Crystal, Symmetry, Case, Functional, Remark, Result, observed
chalcopyrite silver aluminum telluride, -, "C incorporated on the Al sublattice (C_Al), 1 in 8", DFT-PBEsol, -, calculated max. energy gap near E_F 0.567 eV; calculated HOMO-LUMO energy gap ΔE_HL 0.000 eV, "undoped AgAlTe2 (chalcopyrite, I-42d): band gap 2.27 eV (direct)"
La₄AgZn₂Al intermetallic, R3̄m, "(101̄0) surface, 4.6 Å film", mBEEF, doubtful: it includes the strain energy of another functional's geometry, γ_surf 0.84 J m⁻², -
MgI2, P3m1, -, HSEsol, -, calculated min. direct gap 4.682 eV, -
cadmium tin selenide (CdSn₄Se₅), -, "(001)-cut slab, about 15 Å thick ({100} on the underlying cubic axes), with S for the outermost Se", DFT-PBEsol, -, average DOS within approximately ±0.2 eV of the Fermi level 0.150 states/eV per atom, -
hafnium cobalt silicide (HfCoSi), P4/nmm, "(100) surface, 7.4 Å film", BEEF-vdW, -, average DOS within approximately ±0.2 eV of the Fermi level 0.734 states/eV per atom, -
Mg₂YGa₄ intermetallic, C2/c, "(001) surface, 8.6 Å film", DFT-PBEsol, -, γ_surf 1.01 J m⁻², -
β-Ga2Se3, Cc, "Bi substituting for Se (site 2 of 3), 1 in 30", mBEEF, doubtful: it includes the strain energy of another functional's geometry, substitution energy E_sub 1.96 eV, -
iridium platinum silicide (IrPtSi), F4̄3m, -, DFT-PBEsol, -, V/N 14.8 Å³ per atom, -
vanadium manganese silicide (V₅MnSi₂), P4̄m2, -, AM05, -, calculated band gap E_g 0.00 eV, -
Ca₈RhAg₂ intermetallic, C2/m, "(100) surface, 8.7 Å film", DFT (r2SCAN), -, electron work function 2.79 eV, -
magnesium metasilicate post-perovskite, Cmcm, "As incorporated on the Si sublattice (As_Si), 1 in 12", DFT (r2SCAN), -, cell spin magnetic moment 1 μB; highest spin moment of any atom 0.250 μB, -
K₂Na₂SSe, P4mm, "As incorporated on the S sublattice (As_S), 1 in 4", DFT (r2SCAN), -, cell length a 4.676 Å; c-axis length 7.683 Å; mean dopant-site bond length (CN = 4) 2.977 Å; lattice volume change on a per-atom basis 2.594 %, -
copper manganese indium selenide (CuMn₂InSe₄), I4̄2m, "neutral O interstitial defect (Oᵢ), 32-atom cell", DFT (r2SCAN), -, calculated HOMO-LUMO energy gap ΔE_HL 0.058 eV, -
Sn3GeO5, P21, -, HISS, -, calculated max. energy gap near E_F 2.688 eV; calculated HOMO-LUMO energy gap ΔE_HL 2.688 eV, -
ScInS2, P63/mmc, "(11-20) surface, 5.5 Å film", DFT (r2SCAN), -, electron affinity 3.23 eV, -
Tl₂MnSiSe₄, I4̄2m, "neutral Tl on the Si site (Tl_Si), 32-atom cell", DFT-PBEsol, not the ground state, calculated HOMO-LUMO energy gap ΔE_HL 0.000 eV, -